Simulation summary

Formula	Symmetry	System	Functional	Remark	Result
Ru	P6₃/mmc, No. 194	Cl-O complex (off-center substitutional Cl at the Ru site, interstitial O), 96 atoms in the defect-free supercell	PBEsol on rescaled r2SCAN geometries	not checked against measurements; may include binding to the vacancy beside Cl; the interaction reaches far, so further shells and periodic images may matter	Eb of the most stable configuration found (Eb > 0 for attraction) 1.502 eV
Ir	Fm3̄m, No. 225	O_Ir–S_Ir defect pair, with both O and S off-center,, 108 sites, O–S distance 5.41 Å, site-to-site distance 4.72 Å, zero shared host neighbours, O 3-fold and S 4-fold coordinated by Ir	RPBE on rescaled r2SCAN geometries	the same calculation in r2SCAN missed its lab check on indium's pairs in Cu and Ag; may include binding to the vacancies beside the guests	E_bind (> 0 attractive, < 0 repulsive) 0.031 eV
one Se atom on a suspended h-BN monolayer with a B-centred tetravacancy (the B and its three nearest neighbours removed)	-	-	HSE06-D3(BJ) on r2SCAN+rVV10 geometries	barely checked against measurements	Eb (most stable site, vs. free atom, positive when bound) 4.44 eV; lowest-energy-site energy relative to adsorption on the pristine layer -3.96 eV
Cu	Fm3̄m, No. 225	substitutional Zr-S pair (both on Cu sites), separated by 3.15 Å, their lattice sites by 3.57 Å, 4 host atoms adjacent to both, 108-site supercell	r2SCAN meta-GGA	this method missed its lab check on indium's pairs in Cu and Ag	E_bind (> 0 attractive, < 0 repulsive) -0.092 eV
Al	Fm3̄m, No. 225	Ru_Al-O_i pair, 108-site supercell, pair separation 4.35 Å, 1 common host neighbor, O coordinated by 4 Al	RPBE on rescaled r2SCAN geometries	not checked against measurements; may not be converged with the k-mesh	E_bind (> 0 attractive, < 0 repulsive) -0.012 eV
Mo	Im-3m	Mg-O pair (Mg on Mo's site and interstitial O), 108-site supercell	PBEsol on rescaled r2SCAN geometries	not checked against measurements; the interaction reaches far, so further shells and periodic images may matter	Eb of the most stable configuration found (Eb > 0 for attraction) 1.186 eV